Q: What does HSE give for W at the Y position (W_{Y}) (site 2 of 2) in C-type Y₂O₃ (1/16 substitution) (remark: doubtful: differences from other cells or methods may come from unequal k-meshes, smearings or other settings)?
A: The largest spin moment on one atom is 1.735 μB.